Calculated properties

According to DFT-r2SCAN, Sr<sub>2</sub>MgZn<sub>3</sub>Al<sub>4</sub> (P-4m2) has a plasma frequency of 5.28 eV, a rms Fermi velocity of 7.59 ×10⁵ m/s, a resistivity times mean free path of 14.0 ×10⁻¹⁶ Ω m², a lowest plasma frequency of 4.77 eV, a highest plasma frequency of 5.52 eV and a resistivity times mean free path along best axis of 12.5 ×10⁻¹⁶ Ω m².

According to DFT-r2SCAN, La<sub>2</sub>GaAl (P2<sub>1</sub>/m) has a plasma frequency of 2.41 eV, a rms Fermi velocity of 3.09 ×10⁵ m/s, a resistivity times mean free path of 29.9 ×10⁻¹⁶ Ω m², a lowest plasma frequency of 2.07 eV, a highest plasma frequency of 2.81 eV and a resistivity times mean free path along best axis of 21.6 ×10⁻¹⁶ Ω m².